{"formula": "AlB7N8", "sg": "Imm2", "xc": "GFN1-xTB (tight binding)", "remark": "doubtful: it relaxed to a cell whose proportions differ from the given one's by over 8%", "hole effective mass (harmonic mean over directions) [m_e]": 1.522}
{"formula": "ZrSnHf₂Si₂O₁₂", "sg": "No. 5", "case": "-3% uniaxial strain along [010], other dimensions held", "xc": "PBE", "remark": "doubtful", "hole effective mass (harmonic mean over directions) [m_e]": 3.094}
{"formula": "Tl₃AsSe₃", "sg": "No. 160", "xc": "PBEsol", "remark": "doubtful: the gap is so narrow that the bands may be inverted", "hole effective mass (harmonic mean over directions) [m_e]": 0.271}
{"formula": "InScN₂", "sg": "No. 156", "case": "+2% uniaxial strain along [1-100]", "xc": "GLLB-SC", "remark": "doubtful", "hole effective mass (harmonic mean over directions) [m_e]": 0.616}
{"formula": "YLaCl₆", "sg": "No. 174", "case": "+3% biaxial strain in the (0001) plane, other dimensions held", "xc": "PBEsol", "remark": "doubtful", "hole effective mass (harmonic mean over directions) [m_e]": 1.773}
{"formula": "10H-SiC", "sg": "No. 156", "case": "+2% uniaxial strain along [0001], other dimensions held", "xc": "GFN1-xTB (tight binding)", "hole effective mass (harmonic mean over directions) [m_e]": 1.004, "strain energy Es [meV per atom]": 6.172, "uniaxial stress σ (positive in tension) [GPa]": 8.617, "experiment": "unstrained SiC (4H, P63mc): hole mass 1 m_e (300 K)"}
{"formula": "In2GeSiO7", "sg": "Cm", "case": "+1.5% uniaxial strain along [100]", "xc": "r2SCAN", "remark": "doubtful", "hole effective mass (harmonic mean over directions) [m_e]": 2.250}
{"formula": "InGa6AlN8", "sg": "Cm", "case": "+1.5% uniaxial strain along [100]", "xc": "PBEsol", "hole effective mass (harmonic mean over directions) [m_e]": 0.514, "strain energy Es [meV per atom]": 2.352, "uniaxial stress σ (positive in tension) [GPa]": 4.416}